Sc6Se5 (C2/m) by DFT-r2SCAN → Sc 3d PDOS per atom integrated over occupied states 2.0, barycentre of the filled part of the Sc 3d band referenced to the Fermi energy -2.82 eV, Se 4p PDOS per atom integrated over occupied states 4.7, barycentre of the filled part of the Se 4p band referenced to the Fermi energy -5.35 eV
YMgCuAg (F-43m) by DFT-r2SCAN → elastic shear modulus 18.2 GPa, modulus of elasticity 50.3 GPa, Poisson's ratio (μ) 0.39, ρ_calc 6.00 g/cm^3, bulk modulus (K) 73.3 GPa, AU 0.01
CaZn3(CO3)4 (R32) by r²SCAN shifted to the HSE06 gap → ordinary-ray index of refraction at a wavelength of 589 nm 1.79, c-axis refractive index at 589 nm 1.60
La12Ni5In (Immm) by DFT-r2SCAN → formation energy -0.28 eV atom⁻¹
Pb2MnPuO6 (C2/m) by r²SCAN+U shifted to the HSE06 gap → direct absorption onset at α = 1 μm⁻¹ 2.84 eV, calculated offset of the absorption onset above the band gap 0.12 eV, direct absorption onset at α = 10 μm⁻¹ 3.25 eV, direct contribution to the absorption coefficient at 589 nm 0.00 per μm, photovoltaic efficiency limit of a 0.5 μm film from direct optical transitions 6.3 %
C2H3K2O5P (P2_1/c) by r²SCAN+rVV10 → pressure coefficient of the band gap dE_g/dP -2.0 meV/GPa, calculated dE_g/d ln V 0.05 eV, calculated derivative of the smallest direct gap with respect to ln V -0.06 eV, bulk modulus (K) 26.4 GPa
Cs2Li2TiS4 (P4_2/mcm) by r²SCAN+rVV10 → conduction-band density-of-states effective mass 1.8 m0, effective DOS Nc (T = 300 K) 5.9e+19 per cm³, energy difference between the first and second conduction bands 0.00 eV, hole eff. mass 1.5 m0, valence-band density-of-states effective mass 2.3 m0, valence band effective density of states Nv at 300 K 8.8e+19 per cm³
C4H10Cl2NOP (P2_1/c) by r²SCAN + SOC → spin splitting of the valence band 0.00 meV, coefficient α of the SOC-induced valence-band spin splitting 0.00 eV Å, SOC-induced conduction-band spin splitting 0.00 meV, k-linear conduction-band spin-splitting coefficient 0.00 eV Å
LiNbO3-type FeScO3 by r²SCAN+U → valence-band separation Ev1 − Ev2 within the VBM spin channel 0.00 eV
Y5CSe4 (I4/m) by DFT-r2SCAN → ρλ along the worst axis 18.0 ×10⁻¹⁶ Ω m²
Rb3Hg2F7 (I4/mmm) by DFT-r2SCAN → ⟨V_Bader⟩(Rb) 27.0 Å^3, ⟨V_Bader⟩(Hg) 17.3 Å^3, ⟨V_Bader⟩(F) 16.6 Å^3
HgAl2O4 (I-4) by DFT-r2SCAN → hole effective mass mh* in the (001) plane 2.7 m0, mh* along c 9.4 m0
Ag2AuF6 (P2_1/c) by DFT-r2SCAN → Ag-4d N(EF) per eV per Ag atom 0.40, Au-5d N(EF) per eV per Au atom 0.047, F-2p N(EF) per eV per F atom 0.075
Ra2CrF6 (Cmce) by r²SCAN + SOC → magnetic anisotropy energy density 0.22 MJ/m³, E_MAE 0.21 meV per magnetic atom, anisotropy field 1.8 T, magnetic hardness parameter κ 1.70, upper limit of the energy product 19 kJ/m³, total spin magnetisation (μ₀M_spin) 0.31 T
Sr4Au (Pm-3m) by DFT-r2SCAN → density of states at the Fermi level 0.71 per eV per atom
CsNa2TlF6 (R3) by DFT-HSE06 → calculated smallest direct gap 5.38 eV, calculated band-gap energy (incl. SOC) 5.28 eV, calculated min. direct gap (incl. SOC) 5.35 eV